Simulation summary

an adatom of P on free-standing monolayer 2H-MoS2 | r²SCAN+rVV10 | q at E<sub>F</sub> = E<sub>VBM</sub> + E<sub>g</sub>/2 0.00 e
Ni on S's site in free-standing monolayer 2H-WS2 | HSE | q at E<sub>F</sub> = E<sub>VBM</sub> + E<sub>g</sub>/2 0.00 e | most positive stable charge state 1 e | lowest accessible stable charge state q -1 e